{"compound": "(100) face of Si0.5Ge0.5 with a dimer reconstruction of 2×1 periodicity and one chemisorbed chlorine per dimer atom", "system": "recoil ejection of SiCl from the surface, kick 25° from the outward normal at a random open azimuth to the group SiCl as a whole, which has 3 Si-Ge bonds to the surface and whose Si lies 2.03 Å below the highest atom, 1.22 nm² cell at 0 K, one trajectory after a recoil of 7.851 eV", "method": "r²SCAN molecular dynamics", "outward normal displacement Δz of SiCl at 12.3 fs [Å]": 0.53, "outward normal displacement Δz of SiCl at 26.2 fs [Å]": 1.04, "outward normal displacement Δz of SiCl at 43.06 fs [Å]": 1.53, "outward normal displacement Δz of SiCl at 63.68 fs [Å]": 2.04, "outward normal displacement Δz of SiCl at 86.32 fs [Å]": 2.55, "outward normal displacement Δz of SiCl at 109.57 fs [Å]": 3.03}
{"compound": "α-cristobalite SiO2(101) (4.9 single Si–OH per nm²) modified with HCl at 0.6 nm⁻²", "system": "recoil ejection of SiCl from the surface, 41.5 eV of recoil energy imparted along the outward normal to the entire SiCl moiety, attached via 3 Si–O bonds with its Si lying 3.51 Å beneath the topmost atom, 1.63 nm² simulation cell, 0 K, single run", "method": "r²SCAN molecular dynamics", "outward normal displacement Δz of SiCl at 4.82 fs [Å]": 0.53, "outward normal displacement Δz of SiCl at 9.72 fs [Å]": 1.05, "outward normal displacement Δz of SiCl at 14.73 fs [Å]": 1.53, "outward normal displacement Δz of SiCl at 20.75 fs [Å]": 2.06, "outward normal displacement Δz of SiCl at 26.05 fs [Å]": 2.51, "outward normal displacement Δz of SiCl at 32.43 fs [Å]": 3.03}